DFT results

Cu1 Ga1 Ni1 Pt1 (F-43m) by r2SCAN meta-GGA => μ_0M_s 0.032 T, spin polarisation at the Fermi level -11 %